compound & space group & system & method & empty surface states below conduction bottom [eV] & tensile surface stress averaged over directions [N/m] \\
\hline
Ta2MnZn2O8(0 1 0) surface & C2/c, no. 15 & terminated by 2 O, with Zn2MnO2 (out of Zn2MnTa2O2), 2 Ta (out of Zn2MnTa2O2) and 4 O beneath & r²SCAN+U & 0.82 & 0.8 \\